First-principles data

compound  space group  case  method  result
ZrSe2I2  C2/m  +2% biaxial strain in the (001) plane  evGW@r²SCAN  calculated energy gap 2.62 eV
BrIOSr2  No. 46  biaxial ε∥ = -0.75%, (100) plane  PBEsol  static k value 10.7
AgAuGe2S4Se2  No. 8  -  BEEF-vdW  average DOS within approximately ±0.4 eV of the Fermi level 0.424 states/eV per atom
MgHg3Zn2S2Se4  P1  -  r2SCAN  me* 0.08 m_e